NbNi$_{6}$Ga (Pm$\bar{3}$m) by r2SCAN => formation energy -0.29 eV per atom
Sr$_{23}$SiO$_{24}$ (Cm), (021)-oriented surface by r2SCAN (remark: may be polar) => surface energy 0.72 J/m²
CaGd$_{3}$N$_{4}$ (Pm$\bar{3}$m) by r2SCAN => formation energy -1.48 eV per atom
La3Cu3Sb4 (I-43d) by the study of doping limits (r²SCAN, against HSE06's band edges) => n-type doping limit below the conduction-band bottom 0.06 eV, p-type doping limit above the valence-band top -0.56 eV, lower doping limit -0.56 eV
Zr6Al2N (Fm-3m), (311) surface by r2SCAN => work function 3.59 eV
Pt$_{6}$CuSi (Fm$\bar{3}$m) by r2SCAN => density 18.09 g/cm³, cohesive energy 5.57 eV/atom, states at Fermi level 0.744 per eV per atom
Ca$_{4}$Fe$_{14}$O$_{25}$ (R32) by r²SCANh (remark: the magnetic order is undecided) => largest atomic moment 3.96 μB, magnetisation 0.48 T, lead of parallel spins over the best other order -181 meV per magnetic atom
Ca5Sc2O8 (C2/m) by PBE0 => theoretical band gap 6.10 eV
K$_{24}$Ir$_{8}$O$_{33}$ (Fmm2) by r2SCAN (remark: the magnetic order is undecided) => magnetic moment 0.06 μB per atom
KWTe2 (P-1) by HSE06 => theoretical least direct gap 0.98 eV, theoretical band gap with spin-orbit coupling 0.82 eV
ZnBeTe$_{2}$ (Pmn2$_{1}$) by r2SCAN => shear modulus 31 GPa, Young's modulus 79 GPa
EuOs$_{2}$P$_{2}$ (I4/mmm) by r2SCAN => theoretical band gap 0.00 eV
Au$_{5}$Bi$_{2}$Sb$_{4}$ (P$\bar{3}$m1) by r²SCAN+D4 => bulk modulus 78 GPa
Sr$_{3}$Ir (Cmcm) by rev-vdW-DF2 => density 5.38 g/cm³, energy above competing phases 3 meV/atom, states at Fermi level 0.62 per eV per atom
Ni$_{6}$Zn$_{2}$C (P4/mmm) by r2SCAN => bulk modulus 201 GPa
CoNiBe$_{2}$ (Fm$\bar{3}$m), (100)-oriented surface, ISPIN = 1 by r2SCAN => surface energy 2.99 J/m²